Compound; Symmetry; Case; measured; Method; Remark; Calculated E_gap [eV]
ordered CuIn0.5Ga0.5Se2; No. 82; -; -; HSE; -; 2.21
La2Rh2AlSi; No. 99; same cell size and shape as La2Co2AlSi; -; HSE; -; 0.00
MgZnO2; P-4m2; +1% uniaxial strain along [001]; Mg0.5Zn0.5O (alloy): band gap = 4.5 eV (film, metastable solid solution); HSE; -; 3.67
Ba2Cl5; No. 72; -; -; HSE; -; 0.00
Li2TlPO4; I-42m; -; -; LDA+SOC; -; 3.06
Zr4TiZn; No. 123; -; -; HSE; -; 0.00
Ti3Au2In; No. 123; -; -; PBEsol+DMFT; -; 0.00
Al7As5Sb2; No. 160; pressure: 1.5 GPa; -; HISS; -; 1.25
Na4GaI2Cl3; No. 8; -; -; HSE; -; 4.18
BaCd2AgZn; I4mm; -; -; LDA; -; 0.00
HfGeSe; No. 129; -; -; HSE; -; 0.00
NaCl-type magnesium selenide; -; +3% (110) biaxial strain; unstrained MgSe (zincblende, F-43m): band gap = 4.0 eV; M06-HF; -; 7.08
Ta2Ir; No. 139; -; -; AM05; -; 0.00
MnZnSn; No. 129; same cell size and shape as MnZnGe; -; LDA; -; 0.00
ScTl2InCl6; R3; -1.5% uniaxial strain along [1-100]; -; LC-ωPBE; -; 8.45
ordered Ga0.8Al0.2Sb; No. 44; -; Ga0.8Al0.2Sb (alloy, F-43m): band gap = 0.94 eV (300 K, cast ingot, p-type 8.6e17 to 2.8e18 cm-3, optical); HSE; -; 0.99
NiBi2; No. 12; -; -; HISS; -; 0.00
ordered MgS0.2Se0.8; No. 139; +1.5% biaxial strain in (001), no Poisson relaxation; -; HSE; -; 2.72
Cu2Sn3; No. 164; -; -; HSE; -; 0.00
Au2NiSn; No. 123; -; -; BLYP; -; 0.00
Cu2HgZrSe2Te2; No. 42; +2% (100) biaxial strain; -; WC; -; 0.33
CuGeAsTe; No. 160; same cell size and shape as CuSiAsTe; -; HSE12+SOC; -; 0.00
Li2BaCdSb2; No. 12; -; -; HSEsol+SOC; doubtful: this method may have relaxed the cell to another structure than the given one; 0.00
CaO2 (calcium peroxide); No. 63; same cell size and shape as SrO2; -; r²SCAN; -; 2.73
TaNiSi; No. 187; -; -; OFR2; -; 0.00
tetragonal PbTiO3; P4mm; +1.5% biaxial strain in the (110) plane; -; GGA-PBEsol; -; 1.71
BeZnTe2; No. 8; -; -; mBEEF; -; 2.39
CoGa2Se4; No. 121; -0.75% (001) biaxial strain; -; r2SCAN+rVV10; -; 1.24
CdSiN2; No. 166; same cell size and shape as CdCN2; -; WC; -; 0.00
CsLiCdO2; No. 12; -; -; HISS+SOC; -; 3.58
ordered Cd0.2Hg0.4Zn0.4Se; No. 160; +1.2% (0001) biaxial strain; -; LDA; -; 0.00
TaRh2; No. 63; -; -; HISS; -; 0.00